Calculated properties

We ran RPBE on Pt-covered Ru(0001) held at 300 °C under 100 Pa (remark: counted from water less hydrogen) and found that its energy of O* is 2.26 eV.

We ran RPBE on Os(0001) (T = 25 °C, p = 100 Pa) (remark: counted from water less hydrogen) and found that its energy of O* is -0.02 eV.

We ran our DFT code (PBE) on Rh3Sn/Rh(111) at −1% strain, 90 °C, 100 Pa (remark: counted from water less hydrogen) and found that its energy of O* is 1.15 eV.

When the −1.5% strained Rh3Au/Os(0001) surface at 10000 Pa and 150 °C is calculated with our DFT code (PBE) (remark: counted from water less hydrogen), the energy of O* is 0.73 eV.

We ran VASP (RPBE) on the Au3Pd overlayer on Pd/Pt(111) (strain +1.5%, 400 °C, 10000 Pa) (remark: counted from water less hydrogen) and found that its energy of O* is 2.38 eV.

We ran RPBE on Ru(0001), 200 °C, 100 Pa (remark: counted from water less hydrogen) and found that its energy of O* is -0.20 eV.

When Au3In on Au(111) at 300 °C and 100 Pa is calculated with RPBE (remark: counted from water less hydrogen), the energy of O* is 2.03 eV.

When Os-covered Ru(0001) strained by −2% at a temperature of 50 °C and a pressure of 5 Pa is calculated with VASP (RPBE) (remark: counted from water less hydrogen), the energy of O* is 0.14 eV.

We ran RPBE on Pt-covered Rh(111) strained by +1% at a temperature of 150 °C and a pressure of 10000 Pa (remark: counted from water less hydrogen) and found that its energy of O* is 1.95 eV.

When Pt/Ir/Ru(0001) at 25 °C and 10 Pa is calculated with VASP (RPBE) (remark: counted from water less hydrogen), the energy of O* is 1.96 eV.

When Cu-covered Ir(111) held at 150 °C under 100 Pa is calculated with our DFT code (PBE) (remark: counted from water less hydrogen), the energy of O* is 0.54 eV.